Simulation summary

PET-MAD-S 1.6 (machine-learned potential) run on scheelite-type zirconium orthogermanate, +1.5% biaxial strain in (001), no Poisson relaxation finished: lowest optical phonon at the zone centre (negative if imaginary) = 163.5 cm⁻¹
HSE06 run on cubic MoKCs2F6 (space group No. 225) finished: lowest optical phonon at the zone centre (negative if imaginary) = 30.84 cm⁻¹
HSE06 run on trigonal Pb2GeSe2Te (space group No. 156), constrained to the Pb2SnSe2Te lattice finished: lowest optical phonon at the zone centre (negative if imaginary) = 21.63 cm⁻¹
LDA run on cubic Ir2Si (space group No. 225) finished: lowest optical phonon at the zone centre (negative if imaginary) = 162.8 cm⁻¹
PET-MAD-S 1.6 (machine-learned potential) run on trigonal InGe2Te3 (space group No. 164) finished: lowest optical phonon at the zone centre (negative if imaginary) = -55.88 cm⁻¹
r2SCAN+D3(BJ) run on trigonal In2Ca2Se5 (space group No. 164) finished: lowest optical phonon at the zone centre (negative if imaginary) = 25.09 cm⁻¹
PBEsol run on tetragonal ZnBaSi3 (space group No. 107) finished: lowest optical phonon at the zone centre (negative if imaginary) = 114.7 cm⁻¹, resistivity from phonons at 300 K (in the basal plane) = 11.64 μΩ cm, resistivity from phonons at 300 K (along c) = 85.97 μΩ cm, electron-phonon coupling constant λ = 0.502, electrons' mean free path at 300 K = 8.733 nm
HISS run on tetragonal PtPd2Mn (space group No. 123) finished: lowest optical phonon at the zone centre (negative if imaginary) = 133.0 cm⁻¹
PBEsol run on orthorhombic AlAg4 (space group No. 71), external pressure of 15 GPa finished: lowest optical phonon at the zone centre (negative if imaginary) = 78.35 cm⁻¹
r2SCAN run on monoclinic Au2SrGeS2Se2 (space group No. 5), constrained to the SrAg2GeS2Se2 lattice finished: lowest optical phonon at the zone centre (negative if imaginary) = 23.40 cm⁻¹
BLYP run on hexagonal scandium sesquioxide (space group No. 194) finished: lowest optical phonon at the zone centre (negative if imaginary) = 90.99 cm⁻¹
r2SCAN run on orthorhombic Sn4SiGe5 (space group No. 44), -3% biaxial strain in (010), no Poisson relaxation finished: lowest optical phonon at the zone centre (negative if imaginary) = 32.38 cm⁻¹